Simulation summary

Q: What does PET-OMAD-S (machine-learned potential) give for ordered YSc0.5In0.5Al4N6 in Cm?
A: The shear modulus (Hill average) is 79.16 GPa, the Young's modulus (Hill average) is 205.7 GPa, the highest zone-centre vibration of the computed cell is 765.4 cm⁻¹, the energy of mixing from YScAl4N6 and YInAl4N6 in the Cm structure is -1.221 meV/atom, the Poisson's ratio (Hill average) is 0.299 and the longitudinal speed of sound in a polycrystal is 8.157 km/s.

Task: estimate the MACE-MPA-0 (machine-learned potential) result for Hf2Zr4C3N3 in C2/m.
Answer: shear modulus (Hill average) 145.9 GPa, Young's modulus (Hill average) 364.0 GPa, highest zone-centre vibration of the computed cell 664.2 cm⁻¹ and energy of mixing from Zr2CN and Hf2CN in the C2/m structure 7.484 meV/atom

Q: What does GFN1-xTB (tight binding) give for Mo3TaS6Se2 in Pm?
A: The shear modulus (Hill average) is 25.90 GPa, the Young's modulus (Hill average) is 66.86 GPa and the Poisson's ratio (Hill average) is 0.291.

Task: estimate the PET-OMAD-S (machine-learned potential) result for SnTiSe4 in Imma.
Answer: shear modulus (Hill average) 19.59 GPa and Young's modulus (Hill average) 49.75 GPa

Q: What does PET-MAD-S 1.6 (machine-learned potential) give for GaBAsSb in R3m?
A: The shear modulus (Hill average) is 58.25 GPa, the Young's modulus (Hill average) is 140.9 GPa, the elastic constant C11 is 164.6 GPa, the elastic constant C12 is 39.61 GPa, the elastic constant C13 is 32.24 GPa and the elastic constant C33 is 191.5 GPa.

Task: estimate the SevenNet-l3i5 (machine-learned potential) result for ordered Ga0.6Al0.4P0.2As0.8 in R3m.
Answer: shear modulus (Hill average) 31.53 GPa, Young's modulus (Hill average) 81.12 GPa, elastic constant C11 111.1 GPa, elastic constant C12 43.03 GPa, elastic constant C13 35.41 GPa and elastic constant C33 119.8 GPa

Q: What does PET-OMat-S (machine-learned potential) give for Al3In2ScN6 in Cm?
A: The shear modulus (Hill average) is 72.53 GPa, the Young's modulus (Hill average) is 187.8 GPa, the highest zone-centre vibration of the computed cell is 719.7 cm⁻¹, the Poisson's ratio (Hill average) is 0.295, the longitudinal speed of sound in a polycrystal is 7.288 km/s and the transverse speed of sound in a polycrystal is 3.931 km/s.

Q: What does PET-OMat-S (machine-learned potential) give for ordered Cs0.5Rb0.5LaSi4 in C2?
A: The shear modulus (Hill average) is 22.57 GPa, the Young's modulus (Hill average) is 59.28 GPa, the highest zone-centre vibration of the computed cell is 387.4 cm⁻¹, the energy of mixing from CsLaSi4 and RbLaSi4 in the C2221 structure is 2.219 meV/atom, the Poisson's ratio (Hill average) is 0.314 and the longitudinal speed of sound in a polycrystal is 4.501 km/s.

Q: What does PET-MAD-S 1.6 (machine-learned potential) give for Hf5ZrC6 in C2/m?
A: The shear modulus (Hill average) is 172.1 GPa, the Young's modulus (Hill average) is 407.4 GPa, the highest zone-centre vibration of the computed cell is 678.5 cm⁻¹, the Poisson's ratio (Hill average) is 0.184, the longitudinal speed of sound in a polycrystal is 6.191 km/s and the transverse speed of sound in a polycrystal is 3.854 km/s.

Task: estimate the MACE-MPA-0 (machine-learned potential) result for Al2CdSO3 in R-3m.
Answer: shear modulus (Hill average) 44.93 GPa, Young's modulus (Hill average) 121.8 GPa, highest zone-centre vibration of the computed cell 621.1 cm⁻¹, energy of mixing from CdAl2O4 and CdAl2S4 in the Fd-3m structure 142.9 meV/atom, Poisson's ratio (Hill average) 0.356 and longitudinal speed of sound in a polycrystal 6.550 km/s

Task: estimate the PET-MAD-S 1.6 (machine-learned potential) result for Al3Ga3As2Sb4 in Cm.
Answer: shear modulus (Hill average) 30.90 GPa and Young's modulus (Hill average) 77.91 GPa

Q: What does DFT (PBE) give for SnPb3Te4 in Pm-3m?
A: The shear modulus (Hill average) is 24.54 GPa, the Young's modulus (Hill average) is 60.91 GPa, the highest zone-centre vibration of the computed cell is 74.01 cm⁻¹, the Poisson's ratio (Hill average) is 0.241, the longitudinal speed of sound in a polycrystal is 3.106 km/s and the transverse speed of sound in a polycrystal is 1.815 km/s.

Task: estimate the PET-MAD-S 1.6 (machine-learned potential) result for ordered Mg5Al1.5In0.5 in Cm.
Answer: shear modulus (Hill average) 24.48 GPa, Young's modulus (Hill average) 62.31 GPa, highest zone-centre vibration of the computed cell 315.9 cm⁻¹, Poisson's ratio (Hill average) 0.273, longitudinal speed of sound in a polycrystal 5.695 km/s and transverse speed of sound in a polycrystal 3.183 km/s

Task: estimate the r2SCAN+D3(BJ) result for Zr3SSe5 in Cm.
Answer: shear modulus (Hill average) 24.05 GPa, Young's modulus (Hill average) 58.55 GPa and Poisson's ratio (Hill average) 0.217

Q: What does PET-OMat-S (machine-learned potential) give for ordered InP0.4As0.2Sb0.4 in Cm?
A: The shear modulus (Hill average) is 24.71 GPa, the Young's modulus (Hill average) is 62.80 GPa, the Poisson's ratio (Hill average) is 0.271, the Vickers hardness (empirical estimate) is 3.731 GPa, the longitudinal speed of sound in a polycrystal is 3.912 km/s and the transverse speed of sound in a polycrystal is 2.193 km/s.

Task: estimate the MACE-MPA-0 (machine-learned potential) result for Al6InZn3 in P1.
Answer: shear modulus (Hill average) 11.66 GPa, Young's modulus (Hill average) 32.89 GPa, highest zone-centre vibration of the computed cell 278.9 cm⁻¹, Poisson's ratio (Hill average) 0.410, longitudinal speed of sound in a polycrystal 4.119 km/s and transverse speed of sound in a polycrystal 1.608 km/s

Task: estimate the MACE-MPA-0 (machine-learned potential) result for GaNiPdAs in Pmn2_1.
Answer: shear modulus (Hill average) 35.66 GPa, Young's modulus (Hill average) 95.88 GPa, Poisson's ratio (Hill average) 0.344, longitudinal speed of sound in a polycrystal 4.228 km/s, transverse speed of sound in a polycrystal 2.059 km/s and elastic Debye temperature 277.5 K

Task: estimate the EAM (force field) result for Ni3Pd2Co in Amm2.
Answer: shear modulus (Hill average) 54.61 GPa, Young's modulus (Hill average) 146.8 GPa, Poisson's ratio (Hill average) 0.344, longitudinal speed of sound in a polycrystal 4.801 km/s, transverse speed of sound in a polycrystal 2.340 km/s and elastic Debye temperature 337.9 K

In the lab, Si (Fd-3m) shows a shear modulus of 65.97 GPa (298 K), a Young's modulus of 163 GPa, a C11 of 165.7 GPa (single crystal, 293 K, ultrasonic), a C12 of 63.9 GPa (diamond, 300 K), a C44 of 79.56 GPa (cubic, single crystal) and a Poisson's ratio of 0.27 (diamond, single crystal, 300 K).
Q: What does PET-OMat-S (machine-learned potential) give for diamond cubic silicon?
A: The shear modulus (Hill average) is 59.83 GPa, the Young's modulus (Hill average) is 145.8 GPa, the elastic constant C11 is 147.1 GPa, the elastic constant C12 is 55.92 GPa, the elastic constant C44 is 71.76 GPa and the Poisson's ratio (Hill average) is 0.218.

Task: estimate the MACE-MPA-0 (machine-learned potential) result for ordered GaAl0.5In0.5O3 in R3.
Answer: shear modulus (Hill average) 82.62 GPa, Young's modulus (Hill average) 215.9 GPa, highest zone-centre vibration of the computed cell 644.2 cm⁻¹, energy of mixing from GaAlO3 and GaInO3 in the R3c structure 19.31 meV/atom, Poisson's ratio (Hill average) 0.307 and longitudinal speed of sound in a polycrystal 7.014 km/s

In the lab, Au (Fm-3m) shows a shear modulus of 27 GPa (polycrystal, pure, annealed), a Young's modulus of 80 GPa (fcc, 293 K), a C11 of 186 GPa (single crystal, 298 K, adiabatic), a C12 of 157 GPa (fcc, single crystal, 298 K), a C44 of 41.5 GPa (fcc, single crystal, 298 K) and a Poisson's ratio of 0.41 (293 K).
Q: What does PET-OMat-S (machine-learned potential) give for fcc gold?
A: The shear modulus (Hill average) is 2.76 GPa, the Young's modulus (Hill average) is 8.22 GPa, the elastic constant C11 is 132.7 GPa, the elastic constant C12 is 130.8 GPa, the elastic constant C44 is 5.35 GPa and the Poisson's ratio (Hill average) is 0.490.

Task: estimate the DFT (PBE) result for Pb3SnSeS3 in Pm-3m (remark: doubtful).
Answer: shear modulus (Hill average) 28.89 GPa, Young's modulus (Hill average) 73.00 GPa, elastic constant C11 121.7 GPa, elastic constant C12 16.25 GPa, elastic constant C44 18.87 GPa and Poisson's ratio (Hill average) 0.263

Q: What does DFT (PBE) give for WCa2SeO8 in I-4?
A: The shear modulus (Hill average) is 33.80 GPa, the Young's modulus (Hill average) is 88.26 GPa, the highest zone-centre vibration of the computed cell is 892.5 cm⁻¹, the energy of mixing from CaSeO4 and CaWO4 in the I41/a structure is -2.939 meV/atom, the Poisson's ratio (Hill average) is 0.306 and the longitudinal speed of sound in a polycrystal is 4.956 km/s.

Task: estimate the PBE+D3(BJ) result for PtSnS2Se2 in Pm.
Answer: shear modulus (Hill average) 28.48 GPa, Young's modulus (Hill average) 70.74 GPa and Poisson's ratio (Hill average) 0.242